First-principles data

According to DFT-r2SCAN, an O atom (bonded to 3 Ga; 3.20 Å from the defect) at an O vacancy (charge 0; the missing O was bonded to 2 In and 1 Zn; nearest metals In at 1.8 Å, In at 1.9 Å, Zn at 2.0 Å, Ga at 3.0 Å and Zn at 3.4 Å) in a-InGaZnO$_{4}$ (cooling rate 3 K/ps) (remark: not checked against measurements; a learned potential made the glass; with the core hole its sign may differ) has an initial-state O 1s binding-energy shift (relative to its element's mean in the defect-free film) of 1.24 eV and an initial-state O 1s binding-energy shift (relative to the same atom without the defect) of 0.25 eV.